MgGe3S2Se2 (R-3m) by HSE (remark: doubtful) -> electron band mass 0.27 m0
Ca2AuMg (No. 123), keeping the Ca2AuAg lattice by WC -> theoretical bandgap energy 0.00 eV